[Boltzmann equation in r2SCAN] hexagonal BaSb (P-62m): share of the lattice thermal conductivity that is tunnelling between modes at 300 K by the Boltzmann equation in r2SCAN = 6.73 %, ratio of the best direction's lattice thermal conductivity to the worst's at 300 K by the Boltzmann equation in r2SCAN = 1.07, lattice thermal conductivity in its worst direction at 300 K by the Boltzmann equation in r2SCAN = 1.96 W/(m K), mean width of the phonons, as a share of their frequency, at 300 K by the Boltzmann equation in r2SCAN = 1.71 %, mean lattice thermal conductivity in r2SCAN at 300 K = 2.04 W/(m K)
[r2SCAN] tetragonal NbHf2Si2 (P4/mbm): volume = 17.2 Å³/atom